Computed values

r2SCAN-L gives D022 vanadium trialuminide (sheared by +2.4% between the [100] and [001] axes) a DOS near EF (about ±0.2 eV) of 0.232 states/eV per atom, a mean Fermi speed of 1.982 10⁵ m/s, an E_strained − E_unstrained of 2.852 meV/atom and a shear stress of 2.736 GPa. PBEsol predicts that TiIrCo4 in F-43m (+2.4% [001] uniaxial strain) has a DOS near EF (about ±0.2 eV) of 1.230 states/eV per atom, a spin polarisation near the Fermi level of -59.97 %, a largest local spin magnetic moment μ_spin of 1.472 μB, an E_strained − E_unstrained of 4.821 meV/atom and a tension-positive uniaxial stress of 5.816 GPa. PBEsol predicts that Ti4CoCu in P4/mmm (biaxially strained by +0.5% in the (110) plane) has a DOS near EF (about ±0.2 eV) of 0.654 states/eV per atom, a spin polarisation near the Fermi level of -0.38 %, a largest local spin magnetic moment μ_spin of 0.355 μB, an E_strained − E_unstrained of 0.408 meV/atom and an average in-plane stress (tensile positive) of 0.996 GPa. HSE06 predicts that Sn2PbBi2 in I4/mmm has a DOS near EF (about ±0.2 eV) of 0.444 states/eV per atom. mBEEF predicts that Ga4NAs2P in R3m (pressure: 5 GPa) (remark: doubtful: the cell may not be fully relaxed) has a DOS near EF (about ±0.2 eV) of 0.050 states/eV per atom. OFR2 predicts that Ru2B3 in P63/mmc (+1% biaxial strain in the (11-20) plane) has a DOS near EF (about ±0.2 eV) of 0.209 states/eV per atom, an E_strained − E_unstrained of 3.803 meV/atom and an average in-plane stress (tensile positive) of 6.643 GPa. SOGGA predicts that Y5NiSe4 in I4/m (biaxially strained by +0.8% in the (001) plane) has a DOS near EF (about ±0.2 eV) of 0.714 states/eV per atom. r2SCAN gives Hf2ZrTiN4 in C2/m (-2% [100] uniaxial strain) a DOS near EF (about ±0.2 eV) of 0.355 states/eV per atom, an E_strained − E_unstrained of 5.354 meV/atom and a tension-positive uniaxial stress of -7.445 GPa.